Calculated properties

With DFT (LDA), we obtain for Cs2KNaOI2 [Immm] (remark: doubtful: it includes the strain energy of another functional's geometry) a formation energy referenced to the I4/mmm phases of Cs₂K₂OI₂ and Cs₂Na₂OI₂ of -1.594 meV/atom.